[transition-state theory on optB88-vdW//r2SCAN+rVV10] clean Ru(0001) surface, reaction HfCl4 → HfCl3* + Cl* at a full inhibitor layer of N,N-dimethylaniline (bound by PhNMe2 → C8H10N* + ½ H2; 1.9 per nm²), 1.57 nm² cell, gas at 10 Pa (remark: not checked against measurements; from a constrained structure, not a true saddle; the inhibitors move aside, over an unknown barrier; the top may be a constrained point on the way into the layer; with estimated vibrations): log10(k/s⁻¹) from the adsorbed state at 250 °C = -0.2
[transition-state theory on rev-vdW-DF2//r2SCAN+rVV10] amorphous Si₃N₄ with 4.3×10¹⁴ cm⁻² NH₂ and 4.3×10¹⁴ cm⁻² NH, Mo(CO)6 adsorbed on a full inhibitor layer of octylphosphonic acid (bound by OctPO3H2 + NH2* → PC8H18O3* + NH3; 4.3 per nm²), 1.16 nm² cell, gas at 10 Pa (remark: not checked against measurements; one patch of a glass that a learned potential made; the slab has a lower form; with estimated vibrations): log10(θ) at adsorption-desorption equilibrium for the intact molecule, 250 °C, reactions ignored = -9.6
[transition-state theory on optB88-vdW//r2SCAN+rVV10] clean TiN(100) surface, Mo(CO)6 adsorbed on a full inhibitor layer of methanethiol (bound by MeSH → CH3S* + ½ H2; 6.2 per nm²), 1.78 nm² cell, gas at 10 Pa (remark: not checked against measurements; with estimated vibrations): log10(θ) at adsorption-desorption equilibrium for the intact molecule, 250 °C, reactions ignored = -8.4
[transition-state theory on optB88-vdW//r2SCAN+rVV10] clean Mo(110) surface, reaction C4H10N* → C4H9* + HN* at a full inhibitor layer of butylamine (bound by BuNH2 → C4H10N* + ½ H2; 5.9 per nm²), 1.54 nm² cell (remark: r2SCAN+rVV10 missed its lab check on layers' densities and losses; the loss may only thin the layer; the products may lie far above their lowest places; the top and products are at different molecules of the layer; with estimated vibrations): log10 of net reaction events per site per second at 350 °C, disregarding competing reactions = 3.3, log10 of net reaction events per site per second at 450 °C, disregarding competing reactions = 3.2
[transition-state theory on ωB97M-V//r2SCAN+rVV10] a-SiO₂ (4.1 OH/nm²), reaction C2F3O2* + H2 → CF3COOH + H* at a full inhibitor layer of CF3COOH (bound by CF3COOH + OH* → C2O2F3* + H2O; 3.4 per nm²), 1.45 nm² cell, gas at 10 Pa (remark: r2SCAN+rVV10 missed its lab check on layers' densities and losses; one patch of a glass that a learned potential made; the slab has a lower form): Arrhenius activation energy referenced to the adsorbed state at 250 °C = 2.10 eV, log10(k/s⁻¹) from the adsorbed state at 250 °C = -10.7, log10 of the backward rate constant (s⁻¹) at 250 °C = -1.0, decadic logarithm of the reaction probability per incident molecule at 250 °C = -23.1
[transition-state theory on rev-vdW-DF2//r2SCAN+rVV10] clean Cu(110) surface, MoO2Cl2 adsorbed on a full inhibitor layer of (dimethylamino)trimethylsilane (bound by SiMe3(NMe2) → SiC5H14N* + ½ H2; 1.9 per nm²), 1.08 nm² cell (remark: not checked against measurements; with estimated vibrations): activation energy for molecular desorption from the Arrhenius equation at 400 °C = 1.20 eV, log10 of the molecular desorption rate constant in s⁻¹ at 250 °C = 5.5, log10 of the molecular desorption rate constant in s⁻¹ at 400 °C = 8.2, log10 of the molecular desorption rate constant in s⁻¹ at 550 °C = 9.8
[r2SCAN+rVV10] non-crystalline RuO₂ skin on Ru(0001) carrying 3.8 OH groups per nm² (native oxide of ruthenium, modelled), reaction Ru(EtCp)2 → C14H17Ru* + H* (by C-H scission, on the surface's metal atoms; Ru(EtCp)2 = bis(ethylcyclopentadienyl)ruthenium) at a full inhibitor layer of aniline (bound by aniline + OH* → C6H6N* + H2O; 3.8 per nm²), less one molecule per cell,, 1.57 nm² cell (remark: not checked against measurements; its electronic state is in doubt; one patch of a glass that a learned potential made; other bonds change too; the inhibitors move aside, over an unknown barrier): ETS relative to the separated reactants = -0.20 eV, activation barrier from the adsorbed state = 1.08 eV, ETS(inhibited) − ETS(uninhibited), each at its best site = 0.22 eV, reaction energy to the adsorbed products, relative to the separated reactants = -0.73 eV
[transition-state theory on rev-vdW-DF2//r2SCAN+rVV10] clean W(110) surface, reaction MoO2(acac)2 → C10H13MoO6* + H* (by C-H scission; MoO2(acac)2 = bis(acetylacetonato)dioxomolybdenum) at a full inhibitor layer of acetic acid (bound by AcOH → C2H3O2* + ½ H2; 7.4 per nm²), 1.48 nm² cell, gas at 10 Pa (remark: not checked against measurements; from a constrained structure, not a true saddle; the final products' energy is unknown; the inhibitors move aside, over an unknown barrier; with estimated vibrations): log10 of net reaction events per site per second at 150 °C, disregarding competing reactions = -43.6, log10 of net reaction events per site per second at 250 °C, disregarding competing reactions = -36.5, log10 of net reaction events per site per second at 350 °C, disregarding competing reactions = -31.5
[r2SCAN+rVV10] wurtzite CoO(0001) with 5.7 bridging OH per nm² (a model of cobalt's native oxide), reaction O-[C6H11]* + MoCl5 → O-MoCl4* + [C6H11]Cl* at a full inhibitor layer of 3-hexyne (bound by hexyne + H* → C6H11*; 2.8 per nm²), 1.40 nm² cell (remark: not checked against measurements; a higher saddle may lie on the way; an unconfirmed saddle; other bonds change too): ETS relative to the separated reactants = 1.60 eV
[transition-state theory on optB88-vdW//r2SCAN+rVV10] a-HfO₂ (6.7 OH/nm²), bis(cyclopentadienyl)cobalt adsorbed, 1.19 nm² cell (remark: not checked against measurements; one patch of a glass that a learned potential made): activation energy for molecular desorption from the Arrhenius equation at 250 °C = 1.04 eV, log10 of the molecular desorption rate constant in s⁻¹ at 150 °C = 4.5, log10 of the molecular desorption rate constant in s⁻¹ at 250 °C = 6.9, log10 of the molecular desorption rate constant in s⁻¹ at 350 °C = 8.5, log10 of the molecular desorption rate constant in s⁻¹ at 450 °C = 9.6
[RPBE//r2SCAN+rVV10] bare Pt(111), reaction Ru(acac)2(CO)2 → Ru(acac)(CO)2* + acac* (Ru(acac)2(CO)2 = bis(acetylacetonato)dicarbonylruthenium), 1.67 nm² cell (remark: r2SCAN+rVV10 missed its lab check on barriers; a higher saddle may lie on the way; its electronic state is in doubt; the saddle may be that of another motion): ETS relative to the separated reactants = 1.75 eV
[transition-state theory on HSE06-D3(BJ)//r2SCAN+rVV10] amorphous MoO3 with 4.1 OH per nm² (a model of molybdenum's native oxide), reaction O-H* + MoO2Cl2 → O-MoO2Cl* + HCl at a full inhibitor layer of ethanol (bound by EtOH + OH* → C2H5O* + H2O; 3.4 per nm²), less one molecule per cell,, 1.46 nm² cell, gas at 10 Pa (remark: not checked against measurements; from a constrained structure, not a true saddle; one patch of a glass that a learned potential made; with estimated vibrations): log10(k/s⁻¹) from the adsorbed state at 400 °C = 7.0
[optB88-vdW//r2SCAN+rVV10] bare TaN(100) (cubic, distorted), full inhibitor layer of acetic acid (bound by AcOH → C2H3O2* + ½ H2), 1.54 nm² cell, 5.2 molecules per nm² (remark: r2SCAN+rVV10 missed its lab check on layers' densities and losses; its electronic state is in doubt; r2SCAN+rVV10's magnetism here may be an artefact): mean reaction energy, ΔE_rxn, per molecule = -3.24 eV